DFT results

optB88-vdW//rev-vdW-DF2 run on the reaction CH3NC(CH3)NCH2* + O* → CH3NC(CH3)NCH* + OH* on Ru(10-11) (remark: not checked against measurements) finished: reaction energy with each species adsorbed separately = 0.03 eV
rev-vdW-DF2 run on MoOF3* → MoOF2* + F* on Mo(110) precovered with 10.7 O/nm², surface cell area 1.12 nm² (remark: this method puts whole depositions too far uphill; the layer rearranges into a higher form than its reference, and a lower one may exist; an adsorbed state may be short-lived; the layer has a lower arrangement that the search missed) finished: reaction energy with each species adsorbed separately = -0.20 eV